We ran HSE06 hybrid DFT on K5H4F (R-3m) and found that its lattice constant a is 3.957 Å, its lattice constant c is 48.54 Å, its density is 1.654 g/cm³, its mean distance to the nearest neighbour is 2.791 Å, its shortest distance from K to its first shell of neighbours is 2.733 Å and its longest distance from K to its first shell of neighbours is 2.818 Å. When In3Ga2N4As (R3m) (+0.75% uniaxial deformation along [0001]) is calculated with r2SCAN meta-GGA, the volume is 16.1 Å³/atom. We ran r2SCAN meta-GGA on Rb3CdH5 (I4/mcm) and found that its lattice constant a is 7.959 Å, its lattice constant c is 12.14 Å, its density is 3.229 g/cm³, its mean distance to the nearest neighbour is 2.320 Å, its shortest distance from Rb to its first shell of neighbours is 2.887 Å and its longest distance from Rb to its first shell of neighbours is 3.313 Å. We ran r2SCAN meta-GGA on Li2GeSe3 (Imm2) (biaxial ε∥ = +1%, (001) plane) and found that its energy relative to the unstrained cell is 0.703 meV/atom and its mean in-plane stress, positive in tension is 0.473 GPa.